Computed values

[HSE06] Cu₂YLiP₂ (space group No. 164): near-Fermi-level density of states (DOS, window half-width ≈ 0.4 eV) = 0.042 states/eV per atom
[MACE-MPA-0 (machine-learned potential)] AgCeOS (space group No. 129): atomic volume = 17.9 Å^3/atom
[PBEsol] PtNiCo₂Hf₄ (space group No. 6), 1/1 superlattice: atomic volume = 16.1 Å^3/atom
[r2SCAN] Co₃Ir (space group No. 44): atomic volume = 11.8 Å^3/atom
[PET-OMat-S (machine-learned potential)] Pt₂YGe (space group No. 194): compression modulus = 136 GPa
[WC] Pd₂Ni₂Si (space group No. 65), 3/3 superlattice (remark: doubtful: it includes the strain energy of another functional's geometry): formation energy per atom = -0.30 eV/atom
[PET-OMat-S (machine-learned potential)] Al₂Co₂SiGe (space group No. 99), 1/1 superlattice: atomic volume = 13.8 Å^3/atom
[r2SCAN] ordered Ba₀.₅Sr₀.₅O (space group No. 187), 3/3 superlattice: calculated band-gap energy = 3.02 eV
[PBEsol] NdReGe (space group P4/nmm): mass density = 11.07 g/cm³, average nearest-neighbour interatomic distance = 2.718 Å, a = 4.079 Å, c-axis lattice parameter = 7.265 Å, mean bond length at the Re site for 4-fold coordination = 2.578 Å
[MACE-MPA-0 (machine-learned potential)] Al₃CuSc₂ (space group No. 156): atomic volume = 17.8 Å^3/atom
[PBEsol] Sr₄SeSTe₂ (space group No. 25): calculated band-gap energy = 1.51 eV
[r2SCAN] Ag₂Pd₂Rh₂ZrHf (space group No. 47), 2/2 superlattice: mean bond length at the Hf site for 12-fold coordination = 2.840 Å
[HSE06] HfTe₂ (space group No. 186): calculated band-gap energy = 0.00 eV
[r²SCAN+rVV10] TaHfTe₂Se₂ (space group No. 8): atomic volume = 26.1 Å^3/atom
[r2SCAN] IrCo₃TaNb (space group No. 160): atomic volume = 13.7 Å^3/atom
[r²SCAN+rVV10] AlCo₂ZrY (space group No. 44) (remark: doubtful: it includes the strain energy of another functional's geometry): formation energy per atom = -0.30 eV/atom
[HSE06] TaAl2 (space group Pnma): calculated band-gap energy = 0.00 eV
[PBEsol+DMFT] CoF₂ (space group No. 136): highest long-lived on-site d-electron moment in the paramagnetic (PM) phase = 2.931 μB, maximum instantaneous local moment of a d shell = 2.943 μB
[r2SCAN] ZnRbP (space group No. 194): atomic volume = 26.0 Å^3/atom
[r2SCAN] wurtzite GaAs (space group No. 186): calculated band-gap energy = 0.94 eV; vs expt.: GaAs (F-43m): band gap = 1.43 eV (bulk)
[LDA] Al₂Ni₄Ir₂C (space group No. 123): near-Fermi-level density of states (DOS, window half-width ≈ 0.4 eV) = 0.396 states/eV per atom
[PBEsol] ScInNb2O8 (space group P2), 1 + 1 superlattice: effective mass of electrons = 1.02 m₀
[PBEsol] Mg2ZrTiO6 (space group R3), 2 + 2 superlattice (remark: doubtful): hole eff. mass (directional harmonic avg.) = 2.063 m₀
[PBEsol] AgKBr₂ (space group No. 47), 3/3 superlattice (remark: doubtful): hole eff. mass (directional harmonic avg.) = 1.687 m₀
[PBEsol] PtSi₂ (space group No. 225): near-Fermi-level density of states (DOS, window half-width ≈ 0.4 eV) = 0.302 states/eV per atom
[PET-OMat-S (machine-learned potential)] L21 Fe₂MnSi: formation energy per atom = -0.36 eV/atom
[r2SCAN] CuBa₂As (space group No. 225): atomic volume = 31.0 Å^3/atom
[mBEEF] Pt₄Fe₂WMo (space group No. 123), 1/1 superlattice: atomic volume = 14.1 Å^3/atom
[PET-OMat-S+D3(BJ) (machine-learned potential)] TlLiCl₄ (space group No. 12): shear modulus (VRH average) = 9.95 GPa, Hill Young's modulus EH = 25.31 GPa, Poisson's ratio (Voigt–Reuss–Hill average) = 0.271
[r2SCAN] tetrataenite (FeNi): compression modulus = 193 GPa
[PET-OMat-S (machine-learned potential)] Cu₂Ni₂Sr₂SiGe (space group No. 156), 1/1 superlattice: compression modulus = 65 GPa
[LDA (VWN)] NbNiPt (space group Pmmm), 1 + 1 superlattice: near-Fermi-level density of states (DOS, window half-width ≈ 0.4 eV) = 0.708 states/eV per atom